Calculated properties

Pb4CGe3 (No. 115)
functional: MACE-MPA-0 (machine-learned potential)
lowest optical phonon at the zone centre (negative if imaginary): 32.22 cm⁻¹

Mg4BaO5 (No. 12)
functional: PET-OMAD-S (machine-learned potential)
lowest optical phonon at the zone centre (negative if imaginary): 78.58 cm⁻¹

Cu2AgAsSe4 (No. 121)
functional: MACE-MPA-0 (machine-learned potential)
lowest optical phonon at the zone centre (negative if imaginary): 38.47 cm⁻¹

RhLiF4 (No. 65)
functional: HSE06+D3(BJ)
lowest optical phonon at the zone centre (negative if imaginary): 62.97 cm⁻¹

MoW2TaN4 (No. 38)
functional: PBEsol
lowest optical phonon at the zone centre (negative if imaginary): 96.35 cm⁻¹
electron-phonon coupling constant λ: 1.094
electrons' mean free path at 300 K: 2.877 nm

FeGeN2 (P63/mmc)
functional: PBEsol
lowest optical phonon at the zone centre (negative if imaginary): 66.67 cm⁻¹

GaInAl2AsSb3 (No. 38)
functional: AM05
lowest optical phonon at the zone centre (negative if imaginary): 30.80 cm⁻¹

BaTa2O6 (barium metatantalate) (No. 162), (0001)-plane biaxial strain: +1.6%
functional: PBEsol
lowest optical phonon at the zone centre (negative if imaginary): 23.39 cm⁻¹
mean lattice thermal conductivity at 300 K: 3.162 W/(m K)
lattice thermal conductivity across the c axis at 300 K: 3.909 W/(m K)
lattice thermal conductivity along the c axis at 300 K: 1.666 W/(m K)
mean lattice thermal conductivity at 300 K with a single isotope of each element: 3.165 W/(m K)

zircon-type hafnium orthosilicate
functional: r2SCAN+D3(BJ)
lowest optical phonon at the zone centre (negative if imaginary): 139.7 cm⁻¹
mean electronic relative permittivity: 3.705
long-wavelength refractive index (mean over directions): 1.925
birefringence (extraordinary less ordinary index): 0.051
experiment: HfSiO4 (phase not stated): electronic permittivity = 3.8

AlMn3 (No. 225)
functional: PBEsol
remark: not the ground state
lowest optical phonon at the zone centre (negative if imaginary): 190.0 cm⁻¹

Sn3S2Se4 (P-3m1), on the lattice of Zr3S2Se4
functional: rVV10
lowest optical phonon at the zone centre (negative if imaginary): 20.87 cm⁻¹

V3As (No. 223), using the V3P cell parameters
functional: r²SCAN
lowest optical phonon at the zone centre (negative if imaginary): 175.8 cm⁻¹

ZnMoO4 (zinc molybdenum oxide) (No. 88)
functional: rVV10
lowest optical phonon at the zone centre (negative if imaginary): -41.35 cm⁻¹

Ga3In2As2Sb3 (No. 160), (10-10)-plane biaxial strain: +0.5%
functional: PET-OMAD-S (machine-learned potential)
lowest optical phonon at the zone centre (negative if imaginary): 27.99 cm⁻¹

Pd3Si (Pm-3m), on the lattice of Ni3Si
functional: MACE-MPA-0 (machine-learned potential)
lowest optical phonon at the zone centre (negative if imaginary): 211.1 cm⁻¹

Hf2V2CN3 (P4/mmm)
functional: PBEsol
lowest optical phonon at the zone centre (negative if imaginary): 113.1 cm⁻¹